When a PdZnF₆(112̄0) slab (R3̄, rhombohedral) (film 12.5 angstroms in thickness) is calculated with r2SCAN+D3(BJ), the electron affinity (EA) is 7.8 eV.
We ran optB88-vdW on a Ga₄AlN₂P₃(112̄0) slab (R3m, rhombohedral) (film 7.2 angstroms in thickness) and found that its electron affinity (EA) is 4.5 eV.
When a BaIrGaO₆(112̄0) slab (P312, trigonal) (film 10.4 angstroms in thickness) is calculated with TM, the electron affinity (EA) is 5.5 eV.
When sulfur incorporated on the chlorine sublattice (S_Cl) in a sheet of LiO₂Cl (substituted fraction x = 1/8) is calculated with HSEsol (remark: doubtful), the electron affinity (EA) is 2.4 eV.
When a Sr₄BiTe₂Br(100) slab (I4/mmm, tetragonal) (film 13.2 angstroms in thickness) is calculated with AM05, the electron affinity (EA) is 1.9 eV.
When a Rb₂MgZn₂Se₄(010) slab (C2/m, monoclinic) (film 8.0 angstroms in thickness) is calculated with r2SCAN meta-GGA, the electron affinity (EA) is 2.7 eV.
When a CsRbO(112̄0) slab (R3m, rhombohedral) (film 6.2 angstroms in thickness) is calculated with r2SCAN meta-GGA, the electron affinity (EA) is 1.3 eV.
When a CsSnSb(010) slab (C2/m, monoclinic) (film 8.9 angstroms in thickness) is calculated with r2SCAN+SOC, the electron affinity (EA) is 3.1 eV.